{"formula": "Sc3Mg2Ru", "sg": "Cmmm", "xc": "DFT-r2SCAN", "electric field gradient (EFG) V_zz at ruthenium nuclei [×10²¹ V/m²]": 2.96, "Ru-site field-gradient asymmetry parameter": 0.83, "abs(C_Q) for Ru [MHz]": 33.0, "highest-frequency Ru NQR line [MHz]": 8.97}
{"formula": "HfSnF₆", "sg": "Fm3̄m, no. 225", "xc": "DFT-r2SCAN", "electric field gradient (EFG) V_zz at hafnium nuclei [×10²¹ V/m²]": 0.00, "electric field gradient (EFG) V_zz at tin nuclei [×10²¹ V/m²]": 0.00, "electric field gradient (EFG) V_zz at fluorine nuclei [×10²¹ V/m²]": 5.98, "F-site field-gradient asymmetry parameter": 0.00}